First-principles data

## MgCd<sub>3</sub>Zn<sub>2</sub>Te<sub>6</sub> [P3m1]
BLYP results
volume: 36.0 Å³ per atom